Simulation summary

We ran BLYP on wurtzite magnesium telluride (P63mc) (-2% uniaxial strain parallel to [11-20]) and found that its lowest zone-centre optic mode frequency (negative when imaginary) is 45.70 cm^-1. We ran DFT-HSE06 on ordered GaSb0.5P0.5 (I-42d) and found that its lowest zone-centre optic mode frequency (negative when imaginary) is 74.94 cm^-1. When ordered Si0.75Ge0.25O2 (R-3) is calculated with DFT-PBEsol, the lowest zone-centre optic mode frequency (negative when imaginary) is 161.5 cm^-1 and the κ_lat ⊥ c at room temperature is 13.78 W/m-K. We ran MACE-MPA-0 (machine-learned potential) on CdMnTe2 (Pmm2) (remark: not the ground state) and found that its lowest zone-centre optic mode frequency (negative when imaginary) is 25.88 cm^-1. We ran PBEsol+D3 on PNO2F6 (Cmmm) (2 GPa) (remark: doubtful: it relaxed to a cell whose proportions differ from the given one's by over 8%) and found that its lowest zone-centre optic mode frequency (negative when imaginary) is 42.42 cm^-1. When beta-TiCu3 (-1% uniaxial strain parallel to [010]) is calculated with DFT-r2SCAN, the lowest zone-centre optic mode frequency (negative when imaginary) is 116.6 cm^-1. When CdZn3S3Se (R3m) (+4.5% shear strain between [0001] and [11-20]) is calculated with DFT-r2SCAN, the lowest zone-centre optic mode frequency (negative when imaginary) is 40.30 cm^-1. We ran HSEsol on YCo3B2 (P6/mmm) (10 GPa) and found that its lowest zone-centre optic mode frequency (negative when imaginary) is 181.4 cm^-1.